{"formula": "orthorhombic zirconium sesquioxide", "sg": "#62", "xc": "DFT (r2SCAN)", "average atomic basin volume of zirconium from Bader analysis [Å3]": 11.5, "average atomic basin volume of oxygen from Bader analysis [Å3]": 10.9}
{"formula": "trigonal H1 Si1", "sg": "#164", "xc": "r2SCAN+rVV10", "average atomic basin volume of silicon from Bader analysis [Å3]": 18.5, "average atomic basin volume of hydrogen from Bader analysis [Å3]": 13.3}
{"formula": "orthorhombic C2H14N6O6P2Zn", "sg": "#43", "xc": "r2SCAN+rVV10", "average atomic basin volume of zinc from Bader analysis [Å3]": 11.1, "average atomic basin volume of carbon from Bader analysis [Å3]": 4.5, "average atomic basin volume of phosphorus from Bader analysis [Å3]": 3.7, "average atomic basin volume of oxygen from Bader analysis [Å3]": 17.1, "average atomic basin volume of nitrogen from Bader analysis [Å3]": 17.6, "average atomic basin volume of hydrogen from Bader analysis [Å3]": 3.7}
{"formula": "orthorhombic Hf1 Pd6 Ti5", "sg": "#65", "xc": "DFT (r2SCAN)", "average atomic basin volume of hafnium from Bader analysis [Å3]": 13.9, "average atomic basin volume of titanium from Bader analysis [Å3]": 10.9, "average atomic basin volume of palladium from Bader analysis [Å3]": 20.3}
{"formula": "CaZr(AsO4)2", "sg": "C2/m", "xc": "DFT (r2SCAN)", "average atomic basin volume of calcium from Bader analysis [Å3]": 12.7, "average atomic basin volume of zirconium from Bader analysis [Å3]": 10.1, "average atomic basin volume of arsenic from Bader analysis [Å3]": 7.8, "average atomic basin volume of oxygen from Bader analysis [Å3]": 16.3}
{"formula": "Cu5Si", "sg": "Amm2", "xc": "DFT (r2SCAN)", "average atomic basin volume of copper from Bader analysis [Å3]": 11.3, "average atomic basin volume of silicon from Bader analysis [Å3]": 12.9}
{"formula": "TaVP4", "sg": "Cm", "xc": "DFT (r2SCAN)", "average atomic basin volume of tantalum from Bader analysis [Å3]": 12.3, "average atomic basin volume of vanadium from Bader analysis [Å3]": 8.9, "average atomic basin volume of phosphorus from Bader analysis [Å3]": 16.9}
{"formula": "orthorhombic La2 Mn1 O2 Se2", "sg": "#36", "xc": "DFT (r2SCAN)", "average atomic basin volume of lanthanum from Bader analysis [Å3]": 19.9, "average atomic basin volume of manganese from Bader analysis [Å3]": 13.6, "average atomic basin volume of oxygen from Bader analysis [Å3]": 13.3, "average atomic basin volume of selenium from Bader analysis [Å3]": 32.8}